Calculated properties

Task: estimate the r2SCAN meta-GGA result for Ti<sub>4</sub>N<sub>5</sub> in P-4m2, #115.
Answer: formation energy -1.68 eV/atom

Q: What does r2SCAN meta-GGA give for CoMnS<sub>2</sub> in I-42d, #122?
A: The bulk elastic modulus is 65 GPa.

Q: What does r2SCAN meta-GGA give for Ga3Al5O12 in C2/m?
A: The net spin moment is 0.00 μ_B/atom.

Task: estimate the r2SCAN meta-GGA result for HfRu<sub>4</sub>Ge<sub>2</sub> in P4<sub>2</sub>/mnm, #136.
Answer: cell volume per atom 15.3 Å³ per atom

Task: estimate the r2SCAN meta-GGA result for BaPt in Fm-3m, #225.
Answer: ρ 8.46 g cm⁻³, formation energy with respect to competing phases 138 meV per atom and cohesive energy 4.60 eV/atom

Q: What does r2SCAN meta-GGA give for the (001) surface of Li4BaSrCaSi2N6 in P1 (remark: may be polar)?
A: The γ<sub>surf</sub> is 1.06 J m⁻².

Q: What does r2SCAN meta-GGA give for PtGe<sub>3</sub>O<sub>8</sub> in C2/m, #12?
A: The computed minimum direct band gap is 2.31 eV.

Task: estimate the r²SCAN+rVV10 result for Sc<sub>2</sub>GeSe<sub>4</sub> in Fd-3m, #227.
Answer: ρ 4.46 g cm⁻³, formation energy with respect to competing phases 88 meV per atom and cohesive energy 4.72 eV/atom

Q: What does r2SCAN meta-GGA give for the (0001) surface of 2H-NbS2 in P63/mmc?
A: The γ<sub>surf</sub> is 0.05 J m⁻².

Task: estimate the r2SCAN meta-GGA result for double perovskite Ba2MgWO6 in Fm-3m (remark: without LO-TO splitting).
Answer: top zone-centre optical mode 810 1/cm
In experiments on Ba2MgWO6 (Fm-3m), the highest zone-centre phonon is 817 cm⁻¹ (ordered perovskite, nu1 mode of WO6 octahedron, Raman).

Q: What does r2SCAN meta-GGA give for Cu<sub>2</sub>NiTe<sub>2</sub> in P2<sub>1</sub>/m, #11?
A: The ρ is 7.76 g cm⁻³, the formation energy with respect to competing phases is 45 meV per atom, the cohesive energy is 3.49 eV/atom and the total DOS at the Fermi energy is 0.55 per eV per atom.

Q: What does a hydrogen-like model (on r²SCAN+rVV10's band mass) give for a substitutional Hf impurity at the Al site in aluminum sulfide in R3m, #160 (remark: a hydrogen-like estimate)?
A: The E<sub>C</sub> − E<sub>D</sub> for Hf (HSE06) is 0.08 eV and the distance of the deepest charge transition level from the closer band edge, calculated with HSE06 is 0.08 eV.